DFT results

With DFT-r2SCAN, we obtain for a nearest-neighbor $\mathrm{F_{O}}$–$\mathrm{Sr_{Hf}}$ pair in monoclinic HfO$_2$ (charge -1, on the O site with 3 Hf at 2.04 to 2.14 Å) (remark: such values missed their lab check) an initial-state O 1s binding-energy shift from the perfect crystal (one atom 2.3 Å from the defect's centre) of -0.48 eV, an initial-state O 1s binding-energy shift from the perfect crystal (one atom 2.4 Å from the defect's centre) of -0.77 eV, an initial-state O 1s binding-energy shift from the perfect crystal (one atom 2.5 Å from the defect's centre) of -0.68 eV, an initial-state O 1s binding-energy shift from the perfect crystal (one atom 2.8 Å from the defect's centre) of -0.69 eV, an initial-state O 1s binding-energy shift from the perfect crystal (one atom 3.0 Å from the defect's centre) of -0.61 eV and an initial-state O 1s binding-energy shift from the perfect crystal (one atom 3.1 Å from the defect's centre) of -0.06 eV.